DFT results

[HSE06 on r2SCAN+rVV10 geometries] 2H-WS2 (space group P63/mmc) with Os replacing 4.17% of the W atoms (7.7×10²⁰ cm⁻³), bulk layered crystal, periodic array of neutral dopants, at the undoped r2SCAN+rVV10 lattice, site symmetry mm2, no spin-orbit coupling (remark: not checked against measurements; the valence band edge is ill-defined): mean height above the valence-band top of the Os d level resonant with the conduction band = 2.00 eV, energy above the valence band edge of the bottom of the conduction-band Os d level = 1.98 eV, top of the Os d states in the conduction band, measured from the valence band maximum = 2.03 eV, occupied fraction of the conduction-band osmium d level = 0.0 %, degree of localisation on Os of the Os d level in the conduction band = 30 %